Simulation summary

Au (space group Fm-3m), interstitial H by PBEsol (remark: not checked against measurements) => formation energy relative to that of H's most stable site 0.00 eV
monoclinic gallium(III) oxide, Tc incorporated on the Ga sublattice, Ga site, CN = 6 (O), d_avg = 2.00 Å, M = 3 μB (q = +1), 2 μB (q = 0) by HISS (remark: such values missed their lab check) => relaxation energy (charge +1, from the geometry of charge 0) 0.93 eV, Huang Rhys factor (charge +1, from the geometry of charge 0) 15, effective phonon energy (charge +1, along the +1/0 configuration coordinate) 55 meV, relaxation energy (charge 0, from the geometry of charge +1) 0.93 eV, Huang Rhys factor (charge 0, from the geometry of charge +1) 16, effective phonon energy (charge 0, along the +1/0 configuration coordinate) 54 meV
clean Si(001)-2×1, reaction Al (adatom) + Si (top layer) → Al (top layer) + Si (adatom) (incorporation of an adatom), 2.36 nm² cell by HSE06-D3(BJ)//r2SCAN+rVV10 (remark: not checked against measurements) => incorporation energy (negative if favourable) -0.12 eV
AlMe3 on H-terminated Si(100)-(2×1) with one H per dimer atom, non-dissociative adsorption, θ = 0.85 nm⁻² by r2SCAN+rVV10 (remark: not checked against measurements) => adsorption energy (against half a free Al2Me6 molecule) 0.05 eV
SiH2(NHtBu)2 adsorbed on amorphous Al2O3 with 7.2 F per nm², non-dissociative adsorption, θ = 0.45 nm⁻² by ωB97M-V//r2SCAN+rVV10 (remark: not checked against measurements; one small patch, and a learned potential made the glass; the surface is metastable, as it has a lower form; a bond of the surface opens) => adsorption energy (negative if bound) -2.08 eV
the first transition state in the aqueous cleavage of the In-O bond of In(OH)2(H2O)-OSn(OH)3 (a cluster model of an oxide of In, Ga, Zn or Sn, such as IGZO or ITO) by F⁻, 3 further explicit waters, etchant at 1 mol/L, a path on which the metal first binds the new group; at this point: In-F forms by ωB97M-V/SMD//B3LYP-D4 => In-O Wiberg bond order (bond to the leaving group) 0.38, intrinsic atomic orbital charge on the central In 1.61 e, intrinsic atomic orbital charge on the leaving O -0.88 e, In-F Wiberg bond order (forming bond) 0.07
P6_3mc GaN with a substitutional Si_Ga concentration of 6.1×10²⁰ cm⁻³ (1.39% of Ga sites), periodically repeated neutral impurity with 3m point symmetry, at the pure host's r2SCAN lattice constants by r²SCAN (remark: not checked against measurements) => mean nearest-neighbor distance of Si 1.779 Å, shortest nearest-neighbor distance of Si 1.778 Å, longest nearest-neighbor distance of Si 1.783 Å, displacement of Si from the lattice site 0.00 Å, mean nearest-neighbor distance of the replaced atom in the undoped host 1.948 Å
bare (110) face of molybdenum, reaction [C4H9S]* + MoOF4 → F* + [C4H9S]MoOF3* at a full inhibitor layer of butanethiol (bound by BuSH → C4H9S* + ½ H2; 5.9 per nm²), less one molecule per cell,, 1.54 nm² of surface per supercell by r2SCAN+rVV10 (remark: not checked against measurements) => reaction energy (from the separated reactants to the adsorbed products) -3.39 eV, reaction energy (from the separated reactants to the separated products) 1.47 eV
amorphous gallium-zinc oxide (1:5 Ga:Zn), Ga atom (neighbours O at 1.87, 1.95 and 1.97 Å; H at 1.77 Å; nearest metal Zn at 2.71 Å; 1.63 Å from the defect) with the most spin in its sphere at an O vacancy holding one H (charge 0; as H on metal; the missing O was bonded to 1 Ga and 3 Zn; nearest metals Ga at 1.6 Å, Zn at 2.0 Å, Zn at 2.1 Å, Zn at 2.8 Å and Ga at 3.2 Å) by HSE06 on r2SCAN geometries (remark: a learned potential made the glass; this form is never the stable one in HSE06) => net s spin on the atom (in its PAW sphere) 0.068 electrons, net p spin on the atom (in its PAW sphere) 0.076 electrons, net d spin on the atom (in its PAW sphere) 0.014 electrons
the reaction RhH(CO)4(g) + 4 O3(g) → Rh(s) + 4 CO2(g) + 1/2 H2(g) + 4 O2(g) by r2SCAN+rVV10//rev-vdW-DF2 (remark: this method missed its lab check, putting depositions too far uphill) => electronic reaction energy -17.69 eV, reaction free energy with each gas at 1 bar (200 °C) -19.44 eV, reaction free energy with each gas at 1 bar (300 °C) -19.83 eV, reaction free energy with each gas at 1 bar (400 °C) -20.20 eV
monoclinic HfO2, N_O–F_O pair, charge +1, spin 1/2, on the O site with 3 Hf at a mean 2.08 Å and the O site with 3 Hf at a mean 2.08 Å, about C1 symmetry, nucleus: F with 3 Hf at 2.17 to 2.28 Å and 1 O at 2.48 Å, part of the defect, 2.76 Å from the atom with the most spin by PBEsol on HSE06 geometries (remark: this charge is never the stable one; in a test radical the isotropic part was over 25% off the all-electron value) => isotropic ¹⁹F hyperfine coupling a 15.0 MHz, axial ¹⁹F hyperfine coupling b (A∥ = a + 2b) 13.1 MHz
gas-phase dissociative ionization e⁻ + SiCl3(OSiMe3) → SiCl2(OSiMe3)⁺ + Cl + 2 e⁻ by r2SCAN-D4//ωB97X-D3(BJ) (remark: not checked against measurements) => thermochemical threshold energy at 0 K 11.76 eV
bare (110) face of tungsten, Mo(CO)6 adsorbed on a full inhibitor layer of benzotriazole (bound by benzotriazole → C6H5N3*; 2.0 per nm²), 10 Pa gas pressure, 1.48 nm² cell by transition-state theory on rev-vdW-DF2//r2SCAN+rVV10 (remark: not checked against measurements; with estimated vibrations) => log10 of the equilibrium fractional coverage by the intact molecule, ignoring reactions (250 °C) -10.9
(101)-oriented α-cristobalite SiO2 with a single-silanol surface concentration of 4.9 × 10¹⁴ cm⁻², surface O atom (bonded to H and Si, and to Zr of the adsorbate; level with the adsorbate-free surface's top heavy atom) beside the adsorbed product of the step O-Zr(C5H5)(NMe2)2* + H → O-Zr(C5H5)(NMe2)* + HNMe2 (earlier: ZrCp(NMe2)3 binds at O-H and loses NMe2 as HNMe2), areal coverage of 0.61 per square nanometer by PBEsol ΔSCF on r2SCAN+rVV10 geometries (remark: its lab check passed, but had no case like this; the product may have lower forms; less sure, as electrons probably drifted into a level that the hole pulls down) => core-level O 1s binding energy (from the vacuum level of the adsorbate-free surface, calibrated to one measured line) 539.08 eV, core-level O 1s binding-energy shift (relative to the substrate's own line) 1.14 eV
the gas-phase reaction Ga(vinyl)3 → Ga(vinyl)2 + vinyl by a collision-limit estimate on ωB97M-V//PBE0-D3(BJ) (remark: not checked against measurements) => log10 of an upper bound on the high-pressure rate constant in s⁻¹ (200 °C) -20.1, log10 of an upper bound on the high-pressure rate constant in s⁻¹ (300 °C) -13.2, log10 of an upper bound on the high-pressure rate constant in s⁻¹ (400 °C) -8.3
beta-Si3N4, O_i defect, charge +1, spin 1/2, about C1 symmetry, nucleus: Si with 4 N at 1.69 to 1.80 Å, 1.8 Å from the atom with the most spin, the lower in isotropic coupling's size of 2 such by HSE06 (remark: the isotropic part lacks core polarization) => principal ²⁹Si hyperfine value (smallest in size) 14.0 MHz, principal ²⁹Si hyperfine value (middle in size) 15.7 MHz, principal ²⁹Si hyperfine value (largest in size) 16.8 MHz
low-density a-InGaZnO4 (ρ = 5.24 g/cm³), O atom (neighbours Zn at 1.91 Å (which has 3 O), In at 2.06 Å (4 O), In at 2.29 Å (6 O); 1.98 Å from the defect) with the most spin in its sphere at an O vacancy holding one H (charge 0; as H on metal; the missing O was bonded to 1 In and 2 Zn; nearest metals Zn at 1.8 Å, In at 1.9 Å, Zn at 2.1 Å, Zn at 2.5 Å and Zn at 3.2 Å) by LAK on r2SCAN geometries (remark: a learned potential made the glass; this form is never the stable one in HSE06) => net s spin on the atom (in its PAW sphere) 0.008 electrons, net p spin on the atom (in its PAW sphere) 0.127 electrons
second transition state in the aqueous cleavage of the Si-N bond of Si(NH2)2F-NHSiH3 (a cluster model of silicon nitride) by water, 2 further explicit waters, in pure water, associative path; at this point: 3 H transfers by B3LYP-D4/C-PCM => Si-N distance (bond to the leaving group) 1.750 Å, magnitude of the imaginary frequency 780 cm-1
AB-type thermal ALD of CoAl on Al/Co-terminated CoAl(110) (A = CoH(PF3)4, B = Al(CH3CH(CH2)CH3)3), doses: 10 Pa for 2 s then 100 Pa for 10 s, with 5 s purges by a mean-field microkinetic model on r2SCAN+rVV10//rev-vdW-DF2 (worse than guessing on published processes) (remark: this model missed its lab check; growth from the precursor alone may be false; the slab's lower magnetic state isn't used; no growth of CoAl, with solid AlF3 favoured; that may be false, as this functional puts deposition too far uphill) => net Al growth per cycle (200 °C) 0.00 atoms/nm², net Co growth per cycle (200 °C) 0.00 atoms/nm²
dissociation of adsorbed CpH into adsorbed Cp and H on Ni(111) by harmonic transition-state theory on RPBE//rev-vdW-DF2 => log10 of the forward rate constant in s⁻¹ (200 °C) 10.2, log10 of the forward rate constant in s⁻¹ (300 °C) 10.8, log10 of the forward rate constant in s⁻¹ (400 °C) 11.1, log10 of the backward rate constant in s⁻¹ (300 °C, per site at unit coverages) 5.2, log10 of the reaction probability per collision from the gas (300 °C) -4.8
Ti(OiPr)4 adsorbed on bare monoclinic ZrO2(-111), non-dissociative adsorption, θ = 0.56 nm⁻² by r2SCAN+rVV10 (remark: not checked against measurements; at best metastable, as a reacted form is lower in r2SCAN+rVV10) => adsorption energy (negative if bound) -3.76 eV
clean NiSi(010) with adsorbed Ni(CO)4, face indexed in Pnma with b the shortest axis, coverage 0.89 per nm², reacted: split into NiC3O3 (on Ni and Si) and CO (on Ni), 1 Ni-C bond opened by r2SCAN+rVV10 (remark: not checked against measurements; the thin slab distorts; the surface is metastable, as it has a lower form; other products may be lower) => reactive adsorption energy from the gas (negative if exothermic) -2.58 eV
reaction Ru(dmbd)(CO)3* + O* → Ru(CH3C(CH)C(CH2)CH3)(CO)3* + OH* on Ru(0001) precovered with 5.0 O per nm², 1.59 nm² cell, dmbd: 2,3-dimethylbutadiene by RPBE//rev-vdW-DF2 => activation barrier from the separately adsorbed reactants 1.48 eV
Y3Al5O12 garnet, Hf_Y defect by HSE06 (remark: this method missed its lab check on levels) => emission width at 300 K (hole capture at charge 0) 0.67 eV
CO adsorbate on the N/Ti-terminated TiN(100) facet by detailed balance with unit sticking on RPBE//rev-vdW-DF2 (remark: the same calculation in rev-vdW-DF2 missed its lab check on binding energies) => log10 of the desorption rate constant in s⁻¹ (200 °C) 10.8, log10 of the desorption rate constant in s⁻¹ (300 °C) 11.5, log10 of the desorption rate constant in s⁻¹ (400 °C) 12.0
bare Cu(111) versus methylated amorphous SiO2 (a model of SiOCH), with 2.8 Si-CH3 and 1.4 OH per nm², initial uptake of Si2Cl6 after the inhibitor (dimethylamino)trimethylsilane (100 Pa; a layer with a one-molecule gap in each cell wherever it stays, which leaves SiOCH with none), precursor at 10 Pa by transition-state theory on optB88-vdW//r2SCAN+rVV10 (no better than guessing on published processes) (remark: r2SCAN+rVV10 missed its lab check on sticking probabilities; first steps on ideal surfaces, not a film's selectivity; one patch of a glass that a learned potential made; the slab may have a lower form; this approach missed its lab check on selectivity; uptake on Cu(111) may be too low) => log10 of the uptake rate on Cu(111) over that on SiOCH (250 °C) 1.4, log10 of the uptake rate on Cu(111) over that on SiOCH (400 °C) 1.2
zinc-blende GaSb, N_Sb defect by HSE06 (remark: an unsure finite-size correction; spin-orbit coupling matters here, and is left out; a lower state may be missing; a less sure level) => transition level above valence band (0/-1) 0.71 eV, transition level below conduction band (0/-1) 0.17 eV
NiAl (space group Pm-3m), P trapped at a vacancy of Al by RPBE on rescaled r2SCAN geometries (remark: not checked against measurements; the lone vacancy reconstructs, with one Ni atom moved from its own site to a site of Al) => log10 of the vacancies per host atom needed to trap half of the P (100 °C) -61.7, log10 of the vacancies per host atom needed to trap half of the P (400 °C) -33.6, log10 of the vacancies per host atom needed to trap half of the P (800 °C) -20.6
gaseous AsH2(OMe), name: methoxyarsine by binary-encounter-Bethe (BEB) theory on Hartree-Fock orbitals with an ωB97M-V threshold (remark: not checked against measurements) => peak total electron-impact ionization cross section 8.54 Å², electron energy at the peak of the ionization cross section 74 eV
aqueous-phase [AlF4(H2O)2]−, octahedral, S = 0 by B3LYP-D4/C-PCM with no outer waters => highest harmonic wavenumber 3834 cm-1
bare Cu(111), Mo atom (bonded to 6 F) of intact adsorbed MoF6, coverage 1.14 per nm² by r2SCAN ΔSCF on r2SCAN+rVV10 geometries (remark: its lab check passed, but had no case like this; its calibration, in a metal, may not carry over; about the mean of a spin-split line; less sure for a transition metal in a compound) => core-level Mo 3d5/2 binding energy (from the Fermi level, calibrated to one measured line) 229.99 eV
gas-phase reaction Al(NEtMe)3 + H2O → Al(NEtMe)2(OH) + HNEtMe by transition-state theory on r2SCAN-D4//PBE0-D3(BJ) (remark: not checked against measurements; the saddle lies below the separated products; the reactants first form a complex; the barrier from the reactants' complex may be much higher; at the collision or kT/h limit) => log10 of the rate per molecule in s⁻¹ under 100 Pa of the co-reactant (200 °C) 7.0, log10 of the rate per molecule in s⁻¹ under 100 Pa of the co-reactant (300 °C) 6.9